## Ga2InRu (P4_2nm, No. 102)
r²SCAN+rVV10 results
net spin moment: 0.00 μ_B/atom